Calculated properties

Calculations on tetragonal Ru<sub>2</sub>HgSi [P4/mmm] (-1.2% uniaxial strain along [110]) with PET-MAD-S 1.6 (machine-learned potential) yield an elastic strain energy of 1.093 meV per atom and an axial stress under uniaxial loading (tensile positive) of -2.119 GPa.